Calculated properties

Crystal, Symmetry, Case, Method, Remark, Result, measured
beta-Si3N4, P63/m, "Se on N's site, on the N site with 3 Si neighbours at a mean 1.74 Å, net spin 0 μB at charge -1 and 1 μB at charge -2, in a metastable form at charge -1", HISS, it has rearranged away from the named sites; one charge is never the lowest (negative U); this method missed its lab check, (1−/2−) charge transition level above the VBM 4.93 eV; (1−/2−) charge transition level below the CBM 1.69 eV, -
hexagonal boron nitride, -, Ru interstitial (Ruᵢ), G₀W₀@r2SCAN + r2SCAN+rVV10 relaxation energies, a lower state may be missing; less sure for a partly filled d or f shell; an unsure finite-size correction; the host's gap may be too narrow; not converged with the cell's size; not checked against measurements, (2+/1+) charge transition level above the VBM 1.78 eV, -
"GaSe (monolayer, freestanding) with an in-plane pair of adjacent V_Se defects", -, -, dielectric-dependent range-separated hybrid r2SCAN, such values missed their lab check, (0/1−) charge transition level above the VBM 2.07 eV; (0/1−) charge transition level below the CBM 1.67 eV; defect level ε(0/-1) with respect to the vacuum level -4.72 eV; (1−/2−) charge transition level above the VBM 3.00 eV; (1−/2−) charge transition level below the CBM 0.74 eV; defect level ε(-1/-2) with respect to the vacuum level -3.79 eV, -
elemental silicon, -, "Mg interstitial (Mgᵢ), in its lowest form at each charge", DD-r2SCAN, -, "(1+/0) charge transition level above the VBM 1.09 eV; dε(+1/0)/dP, referenced to the VBM -13 meV/GPa; pressure dependence of the (+1/0) level depth below E_C, d(E_C − E_T)/dP -4 meV/GPa", "Si (Fd-3m): defect level below the conduction band 0.1075 eV (for Mg, donor, interstitial Mg(0))"
anosovite-type tritantalum pentanitride, -, "Ni-for-Ta substitution (Ni_Ta), on the 8f site with 6 N neighbours at a mean 2.09 Å", G₀W₀@r2SCAN + r2SCAN relaxation energies, less sure for a partly filled d or f shell; not converged with the cell's size; not checked against measurements, (1−/2−) charge transition level above the VBM 1.13 eV, -
an extra Ru atom in amorphous Ta2O5, -, mean over cells' lowest sites, DFT (r2SCAN), not checked against measurements; a learned potential made the glass, (4+/3+) charge transition level above the VBM 1.44 eV; (3+/2+) charge transition level above the VBM 2.01 eV; (2+/1+) charge transition level above the VBM 2.51 eV; (1+/0) charge transition level above the VBM 2.61 eV, -
diamond-cubic Ge, Fd-3m, "Fe on Ge's site, net spin 5 μB at charge -1 and 4 μB at charge -2", DFT (r2SCAN), one charge would lose its carrier to a band; this method missed its lab check, (1−/2−) charge transition level above the VBM 0.50 eV; (1−/2−) charge transition level below the CBM -0.05 eV, "Ge (Fd-3m): defect level above the valence band 0.34 eV (for Fe, double acceptor, first ionization), defect level below the conduction band 0.27 eV (for Fe, second level of double acceptor)"
HfZrO4, Pc, "Cr on Hf's site, an ordered alloy, in its lowest form at each charge", DD-r2SCAN, not checked against measurements, "(1−/2−) charge transition level above the VBM 4.68 eV; dε(-1/-2)/dP, referenced to the VBM 27 meV/GPa; pressure dependence of the (-1/-2) level depth below E_C, d(E_C − E_T)/dP -13 meV/GPa", -